DFT results

When F₃FeLi [Cmc2₁, orthorhombic] ((001) plane strained biaxially by -1.2%) is calculated with DFT (LDA), the distance from fluorine to the furthest atom in its first coordination sphere is 2.076 Å and the lattice strain perpendicular to the (001) planes is 1.018 %. We ran DFT-PBE on monoclinic CrF₃K ((001) plane strained biaxially by -0.8%) and found that its distance from fluorine to the furthest atom in its first coordination sphere is 2.021 Å and its lattice strain perpendicular to the (001) planes is 0.927 %. We ran DFT-PBEsol on Ag2FBr [Amm2] (remark: doubtful: the cell's symmetry or starting geometry may have kept it from a lower structure) and found that its distance from fluorine to the furthest atom in its first coordination sphere is 2.575 Å. We ran DFT-PBE on F₃LiZn [Cmcm, orthorhombic] (under 8 GPa) and found that its distance from fluorine to the furthest atom in its first coordination sphere is 2.051 Å and its volumetric strain is -9.960 %. When Bi₂CsF₈Rb [P2/m, monoclinic] ((010) plane strained biaxially by +0.5%) is calculated with DFT-PBEsol, the distance from fluorine to the furthest atom in its first coordination sphere is 2.595 Å and the lattice strain perpendicular to the (010) planes is -0.429 %. We ran DFT-PBE on Na2LiAg2F5 [Imm2] (at 12 GPa) and found that its distance from fluorine to the furthest atom in its first coordination sphere is 2.391 Å and its volumetric strain is -15.13 %. We ran DFT-PBEsol on ferruccite (NaBF4) [Cmcm] (-0.5% biaxial strain in the (100) plane) and found that its distance from fluorine to the furthest atom in its first coordination sphere is 1.406 Å and its lattice strain perpendicular to the (100) planes is 0.193 %. We ran DFT-PBE on monoclinic CuF₂ [P2₁/c, monoclinic] (uniaxial [001] strain of -1.5%) (remark: not the ground state) and found that its distance from fluorine to the furthest atom in its first coordination sphere is 1.952 Å. We ran PBE+D3(BJ) on F₂HfI₂ [Cmmm, orthorhombic] (uniaxial [100] strain of +1.6%) and found that its distance from fluorine to the furthest atom in its first coordination sphere is 2.104 Å and its average lateral strain is -0.138 %. When F₃N₃Re₂ [C2, monoclinic] (uniaxial [001] strain of +1.5%) is calculated with DFT-PBEsol, the distance from fluorine to the furthest atom in its first coordination sphere is 2.076 Å and the average lateral strain is -0.417 %. When CdZnF4 [Cmmm] is calculated with DFT-PBEsol, the distance from fluorine to the furthest atom in its first coordination sphere is 2.228 Å. When Ba2Ti2N3F3 [Cm] (+0.8% biaxial strain in the (010) plane) is calculated with DFT-PBE, the distance from fluorine to the furthest atom in its first coordination sphere is 2.148 Å and the lattice strain perpendicular to the (010) planes is -0.309 %.